Computed values

Pt2BiSb (space group P-6m2), neutral Bi-on-Sb antisite, 32-atom cell
functional: hybrid DFT (HSE06)
density of states within about 0.4 eV of the Fermi level: 0.424 states/eV per atom